Computed values

Compound  System  Functional  Remark  ¹⁷O C_Q [MHz]
amorphous InGaZnO₄  O atom (bonded to 2 In and 1 Zn; 2.97 Å from the defect) at an O vacancy (charge 0; the missing O was bonded to 1 Ga and 3 Zn; nearest metals Zn at 1.7 Å, Zn at 1.8 Å, Ga at 1.8 Å, Zn at 2.6 Å and In at 3.4 Å)  LAK on r2SCAN geometries  such values missed their lab check; a learned potential made the glass  5.29